{"formula": "Au2SeCl2", "sg": "P-1", "xc": "HSE06", "theoretical lowest direct bandgap [eV]": 1.26, "theoretical band gap in the presence of spin-orbit coupling [eV]": 0.52, "theoretical smallest direct gap including spin–orbit coupling (SOC) [eV]": 1.27}
{"formula": "LiSrTa2O6(OH)", "sg": "Ama2", "xc": "HSE06", "theoretical lowest direct bandgap [eV]": 3.88, "theoretical band gap in the presence of spin-orbit coupling [eV]": 3.87, "theoretical smallest direct gap including spin–orbit coupling (SOC) [eV]": 3.87}
{"formula": "AmLi3Te3", "sg": "R-3, No. 148", "xc": "HSE06", "theoretical lowest direct bandgap [eV]": 0.78}
{"formula": "PuTm6O12", "sg": "R-3, No. 148", "xc": "HSE06", "remark": "4f levels left out", "theoretical lowest direct bandgap [eV]": 2.73}
{"formula": "CrGdPoO6", "sg": "P-31c, No. 163", "xc": "HSE06", "theoretical lowest direct bandgap [eV]": 2.07, "theoretical band gap in the presence of spin-orbit coupling [eV]": 1.96}
{"formula": "AmNaO2", "sg": "I41/amd, No. 141", "xc": "HSE06", "theoretical lowest direct bandgap [eV]": 2.22}
{"formula": "AlInLa2O6", "sg": "P21/c, No. 14", "xc": "HSE06", "theoretical lowest direct bandgap [eV]": 5.96, "theoretical band gap in the presence of spin-orbit coupling [eV]": 5.72}
{"formula": "Fr3Ag3As2", "sg": "R-3m", "xc": "HSE06", "theoretical lowest direct bandgap [eV]": 1.99, "theoretical band gap in the presence of spin-orbit coupling [eV]": 1.92, "theoretical smallest direct gap including spin–orbit coupling (SOC) [eV]": 1.99}